Calculated properties

gas-phase dissociative ionization e⁻ + Mn(MeCp)(CO)2 → Mn(CO)2⁺ + MeCp + 2 e⁻; PBE0-D3(BJ)//ωB97X-D3(BJ) (remark: not checked against measurements; a ground state's spin is unsure); thermodynamic threshold (T = 0 K): 9.97 eV